First-principles data

Crystal & Space group & Functional & net magnetic moment μ [μB per atom] \\
\hline
tetragonal Fe4Ni15Sb & #123 & r2SCAN meta-GGA & 0.0 \\
Sc5ZrIn2 & Pbam & r2SCAN meta-GGA & 0.5 \\
quadruple perovskite GdCu3Fe4O12 & - & r2SCAN+U & 0.0 \\
cubic VFe3 & #225 & r2SCAN meta-GGA & 1.4 \\
hexagonal Eu7Au3 & #186 & r2SCAN meta-GGA & 5.2 \\
hexagonal Sc6IrAs2 & #189 & r2SCAN meta-GGA & 0.4 \\
hexagonal Pd3Pt & #187 & r2SCAN meta-GGA & 0.4 \\
monoclinic Mg4Co2In5 & #10 & r2SCAN meta-GGA & 0.0 \\